DFT results

Q: What does HSEsol give for Pb2YSbO6 in R3?
A: The calculated least direct gap is 4.08 eV, the density is 8.44 g/cm³ and the energy above competing phases is 28 meV/atom.

Task: estimate the r²SCAN+rVV10 result for Ga2(SeO4)3 in R-3.
Answer: calculated least direct gap 3.70 eV

Task: estimate the HSE06 result for Ga2TiO5 in P21/c.
Answer: calculated least direct gap 5.16 eV, density 5.03 g/cm³ and energy above competing phases 40 meV/atom

Q: What does HSE06 give for K2YF5 in Cmcm?
A: The calculated least direct gap is 8.16 eV and the calculated band gap with spin-orbit coupling is 8.16 eV.

Q: What does HSE06 give for Lu6YO9(OH)3 in P-6?
A: The calculated least direct gap is 4.68 eV.

Q: What does HSE06 give for Ag2HgGeTe3Se in Cm?
A: The calculated least direct gap is 0.52 eV.

Task: estimate the HSE06 result for CsCuMgTe2 in Cmme.
Answer: calculated least direct gap 2.75 eV and calculated band gap with spin-orbit coupling 2.50 eV

Q: What does HSE06 give for BiAsO4 in P21/c?
A: The calculated least direct gap is 4.97 eV, the calculated band gap with spin-orbit coupling is 4.31 eV, the density is 7.04 g/cm³ and the energy above competing phases is 10 meV/atom.
When it is measured, the density is 7.14 g/cm³ (monoclinic, 298 K).

Task: estimate the HSE06 result for BeGaAlO4 in Pnma.
Answer: calculated least direct gap 6.52 eV and calculated band gap with spin-orbit coupling 6.52 eV

Task: estimate the HSE06 result for SnGe4Si3 in P-43m.
Answer: calculated least direct gap 0.78 eV and calculated band gap with spin-orbit coupling 0.67 eV

Q: What does HSE06 give for NdMg2SbO6 in R-3 (remark: 4f levels left out)?
A: The calculated least direct gap is 5.70 eV and the calculated band gap with spin-orbit coupling is 5.48 eV.

Task: estimate the r²SCANh result for half-Heusler ScAuSn in F-43m.
Answer: calculated least direct gap 1.82 eV, calculated band gap with spin-orbit coupling 0.39 eV, density 8.93 g/cm³ and energy above competing phases -186 meV/atom